DFT results

NaOH·H2O (space group Pbca) by r2SCAN+rVV10 => exfoliation energy 17.7 meV/Å²
Li9Pt2Ir8Te20 (space group P-3m1) by r2SCAN+rVV10 => exfoliation energy 49.5 meV/Å², exfoliation energy without the dispersion term 25.3 meV/Å²
PdAlTe2 (space group P-3m1) by r2SCAN+rVV10 => exfoliation energy 15.7 meV/Å²
Cr4O5F2 (space group C222_1) by r2SCAN+U+rVV10 => exfoliation energy 20.4 meV/Å²
CoHPO3 (space group R-3) by r2SCAN+U+rVV10 => exfoliation energy 17.5 meV/Å²
SrBiGe(OH)Se3 (space group C2/m) by r2SCAN+rVV10 => exfoliation energy 22.7 meV/Å²
CoCr3Cl12 (space group P2) by r2SCAN+U+rVV10 => exfoliation energy 13.1 meV/Å²
Co4(TeO6)(TeO3) (space group P-3) by r2SCAN+U+rVV10 => exfoliation energy 20.4 meV/Å²